DFT results

| Crystal | System | Functional | d_avg(Ti–Cl) [angstrom] | d_avg(Ti–N) [angstrom] | d_avg(Ti–C) [angstrom] | Shortest intermolecular Cl···H distance [angstrom] | Shortest intermolecular C···H distance [angstrom] | Intermolecular d_min(H···H) [angstrom] |
|---|---|---|---|---|---|---|---|---|
| solid Ti(C9H15N2)(C5H4tBu)Cl2 (C9H15N2 has SMILES CC(C)c1cc(C(C)C)[n-]n1) | C2/c phase, molecular solid, 4 formula units in each primitive cell | rev-vdW-DF2 | 2.296 | 2.026 | 2.371 | 2.66 | 2.66 | 2.21 |